DFT results

bare Ru(0001) surface relative to amorphous HfO<sub>2</sub> with 6.7 OH nm⁻², initial uptake of tetrakis(dimethylamido)hafnium after the inhibitor trimethylamine (100 Pa; a layer with a one-molecule gap in each cell wherever it stays), p<sub>precursor</sub> = 10 Pa by transition-state theory on optB88-vdW//r²SCAN+rVV10 (no better than guessing on published processes) (remark: r2SCAN+rVV10 missed its lab check on sticking probabilities; first steps on ideal surfaces, not a film's selectivity; one patch of a glass that a learned potential made; this approach missed its lab check on selectivity; uptake on Ru(0001) may be too high) -> log10 of the uptake rate ratio of Ru(0001) to HfO<sub>2</sub> at 150 °C -5.9, log10 of the uptake rate ratio of Ru(0001) to HfO<sub>2</sub> at 250 °C -6.8, log10 of the uptake rate ratio of Ru(0001) to HfO<sub>2</sub> at 350 °C -7.4